Simulation summary

Crystal  Symmetry  System  Method  Remark  Result
palladium silicide  Fm-3m  gold incorporated on the palladium sublattice (AuPd), on 1 of 16 sublattice sites  revTPSS  doubtful: the average over energy may be far from the value at the Fermi level itself, and can even change the other way  electronic DOS in a window of about ±0.4 eV centered on the Fermi energy 0.469 states/eV per atom
CoAl₃  Pm-3m  nickel incorporated on the cobalt sublattice (NiCo), 25% Ni substitution  PBEsol  -  electronic DOS in a window of about ±0.4 eV centered on the Fermi energy 0.425 states/eV per atom
ordered Hf₀.₂Ti₀.₈Se₂  P-3m1  antimony incorporated on the selenium sublattice (SbSe) (site 4 of 5), 10% Sb substitution  LDA  -  electronic DOS in a window of about ±0.4 eV centered on the Fermi energy 0.371 states/eV per atom
WMoCuAl₅  P4/mmm  neutral copper vacancy defect (VCu), 32-atom host supercell  LDA  -  electronic DOS in a window of about ±0.4 eV centered on the Fermi energy 0.199 states/eV per atom
cubic perovskite SrTaO3  Pm-3m  -  LAK  doubtful  electronic DOS in a window of about ±0.4 eV centered on the Fermi energy 0.253 states/eV per atom
ordered W₀.₅Mo₀.₅Si₂  P4/mmm  neutral silicon-on-molybdenum antisite defect (SiMo), 24-atom host supercell  PW91  -  electronic DOS in a window of about ±0.4 eV centered on the Fermi energy 0.283 states/eV per atom
Ni₂SbTe₂  P6₃/mmc  manganese incorporated on the nickel sublattice (MnNi), 8.33% Mn substitution  LDA  -  electronic DOS in a window of about ±0.4 eV centered on the Fermi energy 0.555 states/eV per atom; spin polarisation near the Fermi level -0.85 %; net μ_spin per cell 3.105 Bohr magnetons; highest spin magnetic moment among all atomic sites 3.331 Bohr magnetons
orthorhombic TiNiSi  Pnma  -  PBEsol  -  electronic DOS in a window of about ±0.4 eV centered on the Fermi energy 0.527 states/eV per atom
1T-chromium ditelluride  -  bromine incorporated on the tellurium sublattice (BrTe), on 1 of 18 sublattice sites  LDA  -  electronic DOS in a window of about ±0.4 eV centered on the Fermi energy 0.502 states/eV per atom; spin polarisation near the Fermi level 47.42 %; net μ_spin per cell 22.4 Bohr magnetons; highest spin magnetic moment among all atomic sites 3.198 Bohr magnetons
InSn  I-4m2  -  PBE  -  electronic DOS in a window of about ±0.4 eV centered on the Fermi energy 0.595 states/eV per atom; maximum zone-centre phonon frequency ω_max of the modelled cell 123.4 cm^-1
NbNiAl₂  I-4m2  -  r²SCAN  -  electronic DOS in a window of about ±0.4 eV centered on the Fermi energy 0.786 states/eV per atom
ruthenium aluminide  P4/mmm  at a (001) biaxial strain of +3%  LDA  -  electronic DOS in a window of about ±0.4 eV centered on the Fermi energy 0.754 states/eV per atom
WVS₃Se  P3m1  antimony incorporated on the selenium sublattice (Sb_Se), on 1 of 4 sublattice sites  PBE+D3(BJ)  -  electronic DOS in a window of about ±0.4 eV centered on the Fermi energy 0.387 states/eV per atom
TiNbAlC  P-6m2  at a (0001) biaxial strain of +0.5%  LDA  -  electronic DOS in a window of about ±0.4 eV centered on the Fermi energy 0.352 states/eV per atom
Ga₃AsSb₂  P3m1  tin incorporated on the gallium sublattice (SnGa) (next to 4 Sb), on 1 of 12 sublattice sites  PBE  -  electronic DOS in a window of about ±0.4 eV centered on the Fermi energy 0.126 states/eV per atom
TaVTe8  P422  -  PBEsol  -  electronic DOS in a window of about ±0.4 eV centered on the Fermi energy 0.372 states/eV per atom; spin polarisation near the Fermi level 4.97 %; highest spin magnetic moment among all atomic sites 0.531 Bohr magnetons